| formula | system | theory | remark | C_Q(⁷⁵As) [MHz] | electric field gradient asymmetry parameter | Voronoi spin population of the atom [electrons] | PAW-sphere s spin population of the atom [electrons] | spin-up minus spin-down p occupation in the atom's PAW sphere [electrons] |
|---|---|---|---|---|---|---|---|---|
| cubic GaAs | Pd on the Ga site (Pd_Ga), charge 0, spin 3/2, about Td symmetry, nucleus: As with 4 Ga at 2.45 to 2.46 Å, 6.18 Å from the atom with the most spin, mean of 12 alike | HSE | the ground state is unsure | 6.07 | 0.01 | 0.031 | 0.002 | 0.018 |